Simulation summary

r2SCAN molecular dynamics run on amorphous HfO2 slab, bare before 7.5 HCl per nm² were added, recoil ejection of HfCl4 from the surface, HfCl4 kicked as a unit along the outward surface normal, shared ligands included, bound by 2 Hf-Cl and 2 Cl-Hf bonds, Hf 2.09 Å below the topmost atom, 1.19 nm² supercell, T = 0 K, one 4.046 eV recoil trajectory (remark: may be off, as the trajectory didn't conserve energy well; a learned potential made the glass) finished: normal kinetic energy of HfCl4 at 34.3 fs = 3.09 eV, normal kinetic energy of HfCl4 at 74.8 fs = 2.03 eV, normal kinetic energy of HfCl4 at 125.8 fs = 1.29 eV, normal kinetic energy of HfCl4 at 188.8 fs = 0.81 eV, normal kinetic energy of HfCl4 at 272.8 fs = 0.38 eV, normal kinetic energy of HfCl4 at 397.3 fs = 0.29 eV